ZrVNb6 (space group #38)
functional: r2SCAN
unit-cell parameter a: 4.558 Å
b-axis lattice constant: 6.669 Å
lattice constant c: 9.473 Å
calculated density: 8.070 g/cm3
⟨dNN⟩: 2.802 Å
mean bond length at the V site for 14-fold coordination: 3.039 Å

Mn3Ga (space group P63/mmc)
functional: PBEsol
remark: not the ground state
unit-cell parameter a: 5.063 Å
lattice constant c: 4.085 Å
calculated density: 8.589 g/cm3
⟨dNN⟩: 2.449 Å
minimum interatomic distance: 2.421 Å
expt.: Mn3Ga (tetragonal, I4/mmm): density 7184 kg/m³, or 7.184 g/cm³ (300 K, from X-ray cell)